Task: estimate the r²SCAN-D4//rev-vdW-DF2 result for solid Al2(dmae)2Cl4 (molecular crystal, space group P21/c, Z = 2 in the primitive cell, hypothetical structure based on the Ga analogue) (remark: the same calculation in rev-vdW-DF2 missed its lab check on differences between like compounds; melting and decomposition are ignored; this method overstates metal-organics' vapor pressures, on average over tenfold).
Answer: log10 VP (Pa, 25 °C) -7.1, log10 VP (Pa, 225 °C) 2.1, log10 VP (Pa, 275 °C) 3.3, log10 VP (Pa, 325 °C) 4.3 and sublimation point at 1 Torr 500 K

Task: estimate the transition-state theory on optB88-vdW//r²SCAN+rVV10 result for the reaction O-H* + HfCl4 → O-HfCl3* + HCl at a full inhibitor layer of (dimethylamino)trimethylsilane (bound by SiMe3(NMe2) + H* → SiC3H9* + C2H7N; 3.4 per nm²) on OH-terminated amorphous InGaZnO4 (6.9 OH nm⁻²) (surface cell area 1.16 nm², p = 10 Pa) (remark: not checked against measurements; a product has no bond to the surface, and might desorb; a surface atom is drawn up, over an unknown barrier; from a constrained structure, not a true saddle; one patch of a glass that a learned potential made; the slab has a lower form; the true top may be higher; with estimated vibrations).
Answer: common logarithm of the net per-site reaction rate in s⁻¹ at 150 °C, competition from other reactions ignored -16.3, common logarithm of the net per-site reaction rate in s⁻¹ at 250 °C, competition from other reactions ignored -13.6 and common logarithm of the net per-site reaction rate in s⁻¹ at 350 °C, competition from other reactions ignored -11.7

Task: estimate the rev-vdW-DF2//r²SCAN+rVV10 result for the reaction MoOCl4 → MoOCl3* + Cl* at a full inhibitor layer of aniline (bound by aniline → C6H6N* + ½ H2; 4.5 per nm²) on clean TiN (100) facet (lateral cell area: 1.78 nm²) (remark: not checked against measurements; an unconfirmed saddle; the top may be a constrained point on the way into the layer).
Answer: ETS − E(separated reactants) 0.06 eV and ΔETS = ETS(with inhibitor) − ETS(without inhibitor), best site on each surface 4.52 eV

Q: What does PBEsol ΔSCF on HSE06 geometries give for a Si atom (bonded to 2 O at 1.64 to 1.66 Å and 2 Si at 2.42 to 2.45 Å; 0.7 Å from the defect's centre; at the interface) at a Si vacancy (charge -2; 0.6 Å into the Si from the interface) in a stack of Si4O5N2 on Si(001) (remark: atoms' shifts narrowly missed their lab check; one small model of the interface; atoms move off their sites; the frozen core made Si's shifts 12% too large in test molecules)?
A: The BE(Si 2p) − mean BE(Si 2p inside defect-free Si) is 0.79 eV, the Si 2p core-level shift in the initial-state approximation, relative to the average for atoms inside the silicon in the absence of the defect is 0.03 eV and the final-state component of the Si 2p CLS (vs. defect-free Si interior average) is 0.76 eV.

Q: What does ωB97M-V//ωB97X-D3(BJ) give for the gas-phase dissociative ionization e⁻ + Mo(EtCp)(CO)(NO) → Mo(EtCp)(CO)⁺ + NO + 2 e⁻ (remark: not checked against measurements; far from the other functionals)?
A: The thermochemical threshold at 0 K is 9.18 eV.

Q: What does PBEsol on r²SCAN+rVV10 geometries give for an isolated slab with 7 metal-atom layers built from bulk ferroelectric Pca21 ZrO2 in the (001) orientation (bulk polarization along c, pristine surfaces, named by the polarization of the unrelaxed slab) (remark: not checked against measurements)?
A: The energy of the parent bulk crystal relative to the bulk monoclinic (P21/c) phase is 52.3 meV per cation.

Q: What does ωB97M-V//r²SCAN+rVV10 give for the reaction OH* + aniline → NHPh* + H2O on Si(100)-2×1 fully covered by H–Si–Si–OH dimers with the same orientation along the row (lateral cell area: 1.18 nm²) (remark: not checked against measurements)?
A: The adsorbed-product state energy with respect to the isolated reactants is -0.36 eV, the reaction energy to the fully separated products, referenced to the separated reactants is 0.22 eV and the desorption energy of the gaseous by-product is 0.58 eV.

Q: What does HSE06 ΔSCF on r²SCAN+rVV10 geometries give for a C atom (in a molecule with no bond to the surface; bonded to 2 C and Si) of intact adsorbed SiPh(OMe)3 on (101)-oriented α-cristobalite SiO2 with a single-silanol surface concentration of 4.9 × 10¹⁴ cm⁻² (adsorbate coverage of 0.61 per nm²) (remark: its lab check passed, but had no case like this)?
A: The binding energy Eb of the carbon 1s level with respect to the vacuum level of the surface without adsorbates (calibrated to one measured line) is 290.47 eV.